DFT results

r2SCAN predicts that Zn8P12ON24 [P-43m] has a density of 4.01 g/cm³, an energy above competing phases of 27 meV/atom and a cohesive energy of 4.37 eV/atom.
r2SCAN gives Ba11PbBi8Te4O36 [P1] a density of 7.51 g/cm³, an energy above competing phases of 7 meV/atom and a cohesive energy of 4.61 eV/atom.
r²SCAN+U gives Sc2V3O8 [P-1] a density of 4.34 g/cm³ and an energy above competing phases of 9 meV/atom.
r2SCAN predicts that La6IrGa2 [P-62m] has a density of 7.35 g/cm³, an energy above competing phases of 30 meV/atom, a cohesive energy of 4.58 eV/atom and a states at Fermi level of 0.71 per eV per atom.
r²SCAN+U predicts that LiMoO2 [Pmmn] has a density of 5.47 g/cm³.
r²SCAN+rVV10 predicts that Pb2Sc5Ti2N6 [P63/mmc] has a density of 6.74 g/cm³, a cohesive energy of 6.14 eV/atom and a states at Fermi level of 0.244 per eV per atom.
r2SCAN gives Sr2GaTaO6 [I4/m] a density of 7.07 g/cm³, an energy above competing phases of -35 meV/atom and a cohesive energy of 6.19 eV/atom.
r2SCAN predicts that Mg24Zn7GeO32 [Pm-3m] has a density of 4.42 g/cm³ and a cohesive energy of 4.85 eV/atom.